{"compound": "LaMnO4", "space_group": "I41/amd", "method": "r2SCAN+U", "net magnetic moment μ [μ_B/atom]": 0.0}
{"compound": "IrSeBr", "space_group": "P-3", "method": "r2SCAN+D4", "computed bandgap energy [eV]": 1.1}
{"compound": "Zr2Pd3CuIn2", "space_group": "R3m, rhombohedral", "method": "DFT (r2SCAN)", "net magnetic moment μ [μ_B/atom]": 0.0}
{"compound": "HgTe", "space_group": "Pnma, orthorhombic", "method": "hybrid DFT (HSE06)", "computed direct gap Eg^dir [eV]": 1.67, "measured": "HgTe (zincblende, F-43m): band gap = 0.0 eV (298 K, zero-gap, direct)"}
{"compound": "La2FeGe6", "space_group": "Amm2, orthorhombic", "method": "DFT (r2SCAN)", "net magnetic moment μ [μ_B/atom]": 0.0}
{"compound": "BaZn5P4", "space_group": "R3m", "method": "r2SCAN+rVV10", "net magnetic moment μ [μ_B/atom]": 0.0}
{"compound": "Ni3CoO4", "space_group": "R-3m, rhombohedral", "method": "DFT (r2SCAN)", "site magnetic moment (max.) [Bohr magnetons]": 2.50, "μ0M [T]": 0.16, "energy change from FM to the most stable non-FM ordering [meV per magnetic atom]": -152}
{"compound": "Nb3Au2", "space_group": "I4/mmm, tetragonal", "method": "DFT (r2SCAN)", "crystal density [g/cm3]": 12.63, "formation energy with respect to competing phases [meV/atom]": -33, "cohesive energy [eV atom⁻¹]": 5.42, "DOS at EF [per eV per atom]": 0.68}